Computed values

r²SCAN run on Zr5Ge4 (No. 92) finished: mass per unit volume = 7.13 g/cm3, energy above the convex hull of competing phases = -36 meV per atom, cohesive energy = 5.81 eV atom⁻¹, N(E_F) = 0.57 per eV per atom
r²SCAN run on Ga2ZrO3 (P21/c) finished: mass per unit volume = 5.66 g/cm3, energy above the convex hull of competing phases = 53 meV per atom, cohesive energy = 5.72 eV atom⁻¹, N(E_F) = 0.06 per eV per atom
r²SCAN run on Y2MgPdO5 (No. 7) finished: mass per unit volume = 5.35 g/cm3, energy above the convex hull of competing phases = 85 meV per atom, cohesive energy = 6.00 eV atom⁻¹
r2SCAN+U+rVV10 run on NiPd3O4 (No. 10) finished: mass per unit volume = 7.94 g/cm3, N(E_F) = 0.238 per eV per atom
r2SCAN+U run on CaMg12V5O18 (No. 8) finished: mass per unit volume = 4.13 g/cm3, energy above the convex hull of competing phases = 31 meV per atom
r²SCAN run on Sr4ON2 (No. 227) finished: mass per unit volume = 4.18 g/cm3, energy above the convex hull of competing phases = 58 meV per atom, cohesive energy = 4.08 eV atom⁻¹
r²SCAN run on ScSi3 (Cmcm) finished: mass per unit volume = 3.03 g/cm3, energy above the convex hull of competing phases = 198 meV per atom, cohesive energy = 4.74 eV atom⁻¹, N(E_F) = 0.42 per eV per atom
r²SCAN run on Ga3O4 (No. 58) finished: mass per unit volume = 5.68 g/cm3, energy above the convex hull of competing phases = 14 meV per atom, cohesive energy = 4.82 eV atom⁻¹
r²SCAN run on MoB (No. 187) finished: mass per unit volume = 7.81 g/cm3, cohesive energy = 5.82 eV atom⁻¹, N(E_F) = 0.853 per eV per atom; vs experimental value: MoB (phase not stated): density 8.8 g/cm³ (tetragonal)
r²SCAN run on Al4Si3C6 (No. 186), no spin finished: mass per unit volume = 3.09 g/cm3, cohesive energy = 5.88 eV atom⁻¹
r2SCAN+rVV10 run on YSn2TaN4 (No. 121) finished: mass per unit volume = 7.74 g/cm3, energy above the convex hull of competing phases = 364 meV per atom, cohesive energy = 5.47 eV atom⁻¹
r2SCAN+rVV10 run on Al5BiP4 (No. 29) finished: mass per unit volume = 3.53 g/cm3, energy above the convex hull of competing phases = 50 meV per atom, cohesive energy = 4.08 eV atom⁻¹, N(E_F) = 0.04 per eV per atom
r²SCAN run on LaTaTcO6 (C2/m) finished: mass per unit volume = 6.99 g/cm3, energy above the convex hull of competing phases = 33 meV per atom, cohesive energy = 6.78 eV atom⁻¹
r²SCAN run on Cr5B2 (Cmmm) finished: mass per unit volume = 6.55 g/cm3, energy above the convex hull of competing phases = 14 meV per atom, cohesive energy = 4.49 eV atom⁻¹, N(E_F) = 0.33 per eV per atom
r²SCAN run on Mg2SbN3 (Ccc2), no spin finished: mass per unit volume = 3.52 g/cm3, cohesive energy = 3.74 eV atom⁻¹
r²SCAN run on Ta3BC2 (No. 141) finished: mass per unit volume = 14.25 g/cm3, energy above the convex hull of competing phases = 3 meV per atom, cohesive energy = 8.30 eV atom⁻¹, N(E_F) = 0.20 per eV per atom